Simulation summary

r²SCAN+rVV10 run on SbO₂F (Pnnm) finished: volume per atom = 12.4 A^3/atom
DFT-r2SCAN run on VMn₂O₄ (Imma) finished: magnetic moment per atom = 0.00 μB per atom
DFT-r2SCAN run on IrVP (Pnma) finished: largest atomic magnetic moment = 1.71 Bohr magnetons, μ_0M = 0.00 T, energy of the lowest non-ferromagnetic order relative to the ferromagnetic state = -107.9 meV per magnetic atom
DFT-r2SCAN run on LuZn4 (I4/mmm) finished: incompressibility = 89 GPa
DFT-HSE06 run on VZn₃SiN₅ (P1) finished: calculated bandgap = 2.79 eV
DFT-r2SCAN run on HgCsSbSe₃ (Cmcm) finished: magnetic moment per atom = 0.00 μB per atom
mBJ run on CuGe₄P₃ (P222₁) finished: calculated mBJ band gap = 0.12 eV
DFT-r2SCAN run on NiRuSb6 (C2/m) finished: calculated bandgap = 0.00 eV
DFT-r2SCAN run on Ni₄CoY (P-6m2) finished: volumetric mass density = 7.90 g/cm3, cohesive energy (E_coh) = 4.78 eV per atom
r²SCAN+rVV10 run on Fe₂Sr₈As₂Se₇ (C2/m) finished: magnetic moment per atom = 0.00 μB per atom
r²SCAN+rVV10 run on Mn₂Ca₈Se₃S₇ (R-3m) finished: largest atomic magnetic moment = 4.45 Bohr magnetons, μ_0M = 0.00 T, energy of the lowest non-ferromagnetic order relative to the ferromagnetic state = -35 meV per magnetic atom
r²SCAN+D4 run on GaPt₂I₇ (I4₁) finished: calculated bandgap = 1.05 eV